{"compound": "Ag3In", "space_group": "P-3m1", "system": "+2.4% biaxial strain in the (0001) plane, other dimensions held", "method": "LAK", "DOS within ~0.2 eV of EF [states/eV per atom]": 0.301, "strain-induced change in total energy [meV per atom]": 6.782, "⟨σ∥⟩ (tension positive) [GPa]": 2.660}
{"compound": "Cu", "space_group": "I4/mmm", "method": "GGA-PBEsol", "DOS within ~0.2 eV of EF [states/eV per atom]": 0.307, "mean Fermi speed [10⁵ m/s]": 10.84}
{"compound": "C15 Ir2La", "system": "-4.5% biaxial strain parallel to (001)", "method": "GGA-PBE", "DOS within ~0.2 eV of EF [states/eV per atom]": 0.612, "strain-induced change in total energy [meV per atom]": 64.09, "⟨σ∥⟩ (tension positive) [GPa]": -12.58}
{"compound": "Co2FePd", "space_group": "P4mm, #99", "system": "+3.6% biaxial strain parallel to (110)", "method": "PW91", "DOS within ~0.2 eV of EF [states/eV per atom]": 0.870, "mean Fermi speed [10⁵ m/s]": 3.336, "spin polarization near the Fermi level [%]": -63.84, "maximum local spin moment [Bohr magnetons]": 2.857}